First-principles data

crystal	space group	system	method	remark	conduction-band effective mass [m₀]	observed
KLaSn2O6	Pmm2	-	PBE	-	0.19	-
Ti3GeO8	P3m1	under biaxial strain of +1% in the (11-20) plane	GFN1-xTB (tight binding)	doubtful	2.29	-
InGaO3	R32	-	PBEsol	-	0.18	-
zinc-blende AlP	F-43m	applied [110]–[001] shear of +0.75%	PBEsol	doubtful	0.32	-
ScGaAl2O6	Cm	-	r2SCAN	-	0.41	-
BiAs3Se3Te3	-	2D sheet, lattice parameters set to BiSb3Se3Te3 values	rSCAN	-	0.13	-
Li2CuW2O8	P-1	+3% [100] uniaxial strain	PBE	-	1.31	-
InAl5P6	Pmm2	-	r2SCAN	doubtful	0.36	-
GeTiO4	P312	(0001) in-plane biaxial strain of +1%, no out-of-plane cell relaxation	r2SCAN	-	1.96	-
cubic SrSnO3	Pm-3m	+1% [111] uniaxial strain	PBE	-	0.17	-
open-framework Si (Si24)	Cmcm	-	r2SCAN+rVV10	-	0.29	Si (phase not stated): electron mass 0.19 m_e (light electrons (smaller of two masses))
YScAl2N4	P4/mmm	-	r2SCAN	-	0.34	-
YAgOS	R3m	-	PBEsol	-	0.26	-
BaPbHf2O6	Amm2	-	PBEsol	-	0.93	-
cubic perovskite PbZrO3	-	-	r2SCAN	-	0.29	-
Sn2SSe	P21/m	-	LDA	-	0.19	-